CsKNa2Te2 (P4mm)
functional: hybrid DFT (HSE06)
formation energy: -1.12 eV/atom

YScIn$_{2}$N$_{4}$ (C2/m)
functional: MACE-MPA-0 (machine-learned potential)
formation energy: -0.76 eV/atom

TiNbSiC (P$\bar{3}$m1)
functional: hybrid DFT (HSE06)
formation energy: -0.79 eV/atom

HfTaNbIr (F$\bar{4}$3m)
functional: OFR2
formation energy: -0.46 eV/atom

InGaAlP$_{3}$ (Pmm2)
functional: DFT (r2SCAN)
formation energy: -0.53 eV/atom

Mn2Pb3Se2Te3 (R3m)
functional: DFT (PBEsol)
remark: not the ground state
formation energy: -0.24 eV/atom

La$_{2}$Ag$_{3}$NiAl$_{2}$ (P3m1)
functional: OFR2
remark: doubtful: it includes the strain energy of another functional's geometry
formation energy: -0.33 eV/atom

MoVC (I$\bar{4}$2d)
functional: PET-MAD-S 1.6 (machine-learned potential)
formation energy: -0.32 eV/atom